{"formula": "orthorhombic BrI2PbRb", "sg": "No. 47", "case": "optimized at 1.5 GPa from an initial P21/m cell", "xc": "DFT-PBEsol", "H − H(Pmmm) [meV atom⁻¹]": -0.120}